GGA-PBEsol run on ordered ZnSe0.5S0.5(11-20) surface (P3m1), 5.8 Å thick finished: surface energy per unit area = 0.43 J/m²
EAM (force field) run on fcc Fe (Fm-3m), (110) surface, 7.4 Å film finished: surface energy per unit area = 2.38 J/m²; vs lab value: Fe (γ, Fm-3m): mean surface energy = 2.15 J/m² (high temperature, near melting point)
AM05 run on BaSnS2(010) surface (P21/c), 17.8 Å thick (remark: doubtful: it includes the strain energy of another functional's geometry) finished: surface energy per unit area = 0.20 J/m²
GGA-PBE run on cubic zirconium mononitride(001) surface, 11.4 Å thick (remark: doubtful: it includes the strain energy of another functional's geometry) finished: surface energy per unit area = 1.34 J/m²
PBE+D3(BJ) run on GaAlAsSb (P3m1), (11-20) surface, 10.6 Å film (remark: doubtful: it includes the strain energy of another functional's geometry) finished: surface energy per unit area = 0.66 J/m²
GGA-PBE run on WTiO4(100) surface (I-4m2), 5.9 Å thick finished: surface energy per unit area = 1.17 J/m²
DFT-LDA run on TiWO5(100) surface (Pmn21), 5.7 Å thick (remark: doubtful: it includes the strain energy of another functional's geometry) finished: surface energy per unit area = 0.90 J/m²
MACE-MPA-0 (machine-learned potential) run on epsilon-Cu3Sn(100) surface (Pmmn), 6.4 Å thick finished: surface energy per unit area = 0.79 J/m²